Computed values

6-atom tungsten nucleus on the clean IrO2(110) surface, unreacted with the surface
functional: r2SCAN+rVV10
remark: this method missed its lab check; may include a change of the surface itself; a larger cell may hold a lower, longer shape; rests on an intact structure that is metastable against reacting with the surface; the thin slab distorts
energy of the non-flat (heaped or upright) geometry referenced to the flat-lying geometry: -0.31 eV